| compound | space group | system | theory | result |
|---|---|---|---|---|
| HgGa2Se2Te2 | #5 | Bi atom occupying a Te lattice site, sublattice concentration 1/10 | HSE06 | calculated largest energy gap near the Fermi level 0.975 eV; calculated energy gap between occupied and unoccupied states 0.000 eV |
| InGa2Al2P5 | #119 | neutral Cu at an interstitial site, 30 atoms per supercell | HSE06 | calculated largest energy gap near the Fermi level 1.784 eV; calculated energy gap between occupied and unoccupied states 0.000 eV |
| La2Hf3O9 | #197 | Sc atom occupying a Hf lattice site, sublattice concentration 1/6 | HSE06 | calculated largest energy gap near the Fermi level 3.253 eV; calculated energy gap between occupied and unoccupied states 0.583 eV; net spin magnetisation per cell 1 Bohr magnetons; highest spin moment of any atom 0.376 Bohr magnetons |
| Fr2LiAlF6 | #164 | neutral Ar at an interstitial site, 30 atoms per supercell | DD-r2SCANH | calculated largest energy gap near the Fermi level 11.54 eV; calculated energy gap between occupied and unoccupied states 11.54 eV |